Calculated properties

PBEsol gives Mg2HgZn2Se5 (R3m) (remark: without LO-TO splitting) a highest phonon wavenumber at q = 0 (without LO–TO splitting) of 319 cm⁻¹.
r2SCAN predicts that WPd$_{3}$ (I4/mmm, No. 139) (uniaxial ε_[110] = +2%, ε$_{⊥}$ = 0) (remark: without LO-TO splitting) has a highest phonon wavenumber at q = 0 (without LO–TO splitting) of 226 cm⁻¹.
HSE12s predicts that MoAlB$_{4}$ (P6/mmm, No. 191) (remark: without LO-TO splitting) has a highest phonon wavenumber at q = 0 (without LO–TO splitting) of 924 cm⁻¹.
CHGNet 0.3.0 (machine-learned potential) gives Nb$_{3}$CuAu$_{2}$Zn$_{6}$ (Cmmm, No. 65) (remark: without LO-TO splitting) a highest phonon wavenumber at q = 0 (without LO–TO splitting) of 184 cm⁻¹.
r2SCAN+D4 predicts that LiHS (lithium hydrogen sulfide) (Ama2, No. 40) (at the lattice parameters of LiHSe) (remark: without LO-TO splitting) has a highest phonon wavenumber at q = 0 (without LO–TO splitting) of 2660 cm⁻¹.
PET-OMat-S (machine-learned potential) predicts that HfMoCu (P4/nmm, No. 129) (remark: without LO-TO splitting) has a highest phonon wavenumber at q = 0 (without LO–TO splitting) of 265 cm⁻¹.
Stillinger-Weber (force field) predicts that Cd2Zn3S2Te3 (R3m) (+2.4% biaxial strain in the (0001) plane) (remark: without LO-TO splitting) has a highest phonon wavenumber at q = 0 (without LO–TO splitting) of 408 cm⁻¹.
r2SCAN gives Ba$_{2}$Mg$_{3}$In (R$\bar{3}$m, No. 166) (remark: without LO-TO splitting) a highest phonon wavenumber at q = 0 (without LO–TO splitting) of 216 cm⁻¹.